First-principles data

compound	method	remark	result
the reaction AlH(N(CH3)3)* → Al(N(CH3)3)* + H* on W(110)	rev-vdW-DF2	this method missed its lab check	forward activation barrier from the adsorbed reactant 0.10 eV
unimolecular decomposition PbCl2⁻ → Cl⁻ + PbCl in vacuum	ωB97M-V//ωB97X-D3(BJ)	not checked against measurements	ΔE_diss(0 K) 1.57 eV